First-principles data

At the ωB97X-D3(BJ) level, the reactant complex of the gas-phase abstraction ZrCl4 + GeH3 → ZrCl3 + GeH3Cl (doublet) shows a distance between the Zr and Cl atoms whose bond is broken in the reaction of 2.33 Å, a Mayer bond order of the Zr–Cl bond broken in the reaction of 1.08, a Ge–Cl distance (bond formed in the reaction) of 3.36 Å and a Ge-Cl MBO (bond formed on reaction) of 0.03.
According to ωB97X-D3(BJ), the gas-phase protolysis ZrCl4 + CH3C(O)OH → Zr(CH3C(O)O)Cl3 + HCl has a distance between the Zr and Cl atoms of the reacting bond in the first reactant of 2.31 Å, a MBO(Zr–Cl) for the reacting bond in the first reactant of 1.12, a Hirshfeld stockholder charge of the first reactant's zirconium atom of 0.63 e, a H–O bond length (reacting bond, second reactant) of 0.97 Å and a Mayer bond order of the reacting H-O bond in the second reactant of 0.95.
According to ωB97X-D3(BJ), the gas-phase protolysis ZrCl4 + HN(CH3)2 → Zr(N(CH3)2)Cl3 + HCl has a distance between the Zr and Cl atoms of the reacting bond in the first reactant of 2.31 Å, a MBO(Zr–Cl) for the reacting bond in the first reactant of 1.12, a Hirshfeld stockholder charge of the first reactant's zirconium atom of 0.63 e, a H–N bond length (reacting bond, second reactant) of 1.01 Å and a Mayer bond order of the reacting H-N bond in the second reactant of 0.98.